Calculated properties

Within r2SCAN meta-GGA, CrPd5Ru3 [Imm2] (remark: doubtful: it includes the strain energy of another functional's geometry) is found to have an energy relative to the composition-weighted average of CrRu8 and CrPd8 in their I4/mmm forms of 168.4 meV atom⁻¹. Within MACE-MPA-0 (machine-learned potential), CrPd6Ru2 [Immm] (remark: doubtful: the cell and its end members may not have kept one structure) is found to have an energy relative to the composition-weighted average of CrRu8 and CrPd8 in their I4/mmm forms of 111.2 meV atom⁻¹.